compound & symmetry & system & theory & result \\
\hline
Ba$_{2}$Cd & #139 & - & PBEsol+SOC & DOS near E$_{F}$ (about ±0.2 eV) 1.031 states/eV per atom; average Fermi velocity 4.057 10⁵ m/s \\
Ni5Ge & Cmme & (110) surface, 4.0 Å film & DFT-r2SCAN & workfunction 4.88 eV \\